DFT results

interstitial W in amorphous TaB2, relaxation started from the biggest holes in the network, averaged over sites by RPBE on r2SCAN geometries (remark: not checked against measurements; a learned potential made the glass; the glass settled further at some sites) → solution energy (against bulk W) 0.52 eV
amorphous TiO2 surface bearing 4.1 OH groups per nm², reaction [C6H6N]* + TiCl4 → Cl* + [C6H6N]TiCl3 at a full inhibitor layer of aniline (bound by aniline + OH* → C6H6N* + H2O; 2.7 per nm²), less one molecule per cell,, 1.46 nm² supercell, gas pressure 10 Pa by transition-state theory on r2SCAN+rVV10 (remark: not checked against measurements; from a constrained structure, not a true saddle; one patch of a glass that a learned potential made; the products lie above the transition state; with estimated vibrations) → log10 of the prefactor of the reaction from the adsorbed state in s⁻¹ (250 °C) 13.1, log10 of the rate constant of the reaction from the adsorbed state in s⁻¹ (250 °C) 1.1
Pt (111), bare, reaction [C2H3O2]* + MoCl5 → Cl* + [C2H3O2]MoCl4* at a full inhibitor layer of acetic acid (bound by AcOH → C2H3O2* + ½ H2; 7.2 per nm²), less one molecule per cell,, 1.67 nm² supercell, gas pressure 10 Pa by transition-state theory on r2SCAN+rVV10 (remark: not checked against measurements; a product has no bond to the surface, and might desorb; each molecule is taken to wait as the bound ion; with estimated vibrations) → log10 of the reverse rate constant in s⁻¹ (400 °C) 3.4
Ru (0001), bare, reaction RuCpEt(CO)2 → C9H9O2Ru* + H* (by C-H scission; RuCpEt(CO)2 = dicarbonyl(cyclopentadienyl)(ethyl)ruthenium) at a full inhibitor layer of (dimethylamino)trimethylsilane (bound by SiMe3(NMe2) → SiC5H14N* + ½ H2; 1.9 per nm²), 1.57 nm² supercell, gas pressure 10 Pa by transition-state theory on r2SCAN+rVV10 (remark: not checked against measurements; an unconfirmed saddle; the inhibitors move aside, over an unknown barrier; with estimated vibrations) → log10 of the prefactor of the reaction from the adsorbed state in s⁻¹ (250 °C) 11.0, log10 of the rate constant of the reaction from the adsorbed state in s⁻¹ (250 °C) 4.8
N_O + H near the a-Al2O3/bixbyite-In2O3(001) interface, 7.2 Å from interface 1, on the bixbyite In2O3 side by DFT-HSE06 (remark: one site in one model; includes a wider rearrangement of the stack; the passivant doesn't stay bonded at the defect; not checked against measurements) → binding energy (positive if bound) relative to a free H atom (charge +3 before and after) 3.72 eV
amorphous oxide of In and Zn in the atomic ratio 2:1, O atom (bonded to 2 In and 2 Zn at 2.03 to 2.17 Å), defect-free, melt-quenched sample 2 by LAK on r2SCAN geometries (remark: such values missed their lab check; a learned potential made the glass) → quadrupole coupling C_Q of ¹⁷O -3.24 MHz
OH-covered Cu2O(100) (5.6 bridging OH per nm²), a model for native Cu oxide, reaction Ru(tmm)(CO)3 → Ru(tmm)(CO)2* + CO (Ru(tmm)(CO)3 = tricarbonyl(trimethylenemethane)ruthenium) at a full inhibitor layer of bis(dimethylamino)dimethylsilane (bound by SiMe2(NMe2)2 + H* → SiC4H12N* + C2H7N; 1.4 per nm²), less one molecule per cell,, surface cell area 1.43 nm² by optB88-vdW//r2SCAN+rVV10 (remark: not checked against measurements) → reaction energy (from the separated reactants to the adsorbed products) -0.01 eV, reaction energy (from the separated reactants to the separated products) 0.38 eV
gaseous In(Me-amd), name: (N,N'-dimethylacetamidinato)indium by r2SCAN-D4//ωB97X-D3(BJ) (remark: not checked against measurements) → vertical ionization energy 7.17 eV, adiabatic ionization energy 6.88 eV